First-principles data

- solid Fe(C6H5O)(C5H5) (C6H5O has SMILES [O-]C=C1C=CC=C1), molecular crystal, space group P212121, 4 formula units per primitive cell: rev-vdW-DF2 Fe-C bond length (avg.) 2.038 Å, closest intermolecular C···H contact 2.68 Å, closest intermolecular O···H contact 2.46 Å, nearest H–H distance between neighbouring molecules 2.27 Å, closest intermolecular Fe···C contact 4.33 Å